DFT results

[RPBE at r2SCAN's lattice] rhombohedral perovskite lanthanum aluminate, N_O-Hᵢ complex, C1-symmetric defect with net charge 0: H···A distance (A = nearest acceptor faced by the defect H, here O) = 2.01 Å, length of the defect's N-H bond = 1.015 Å
[r²SCAN] cubic Y2O3 (Ia-3), interstitial H next to interstitial O, charge -1, C1 symmetry: H···A distance (A = nearest acceptor faced by the defect H, here O) = 1.484 Å, length of the defect's O-H bond = 1.004 Å, net spin magnetic moment = 0 μB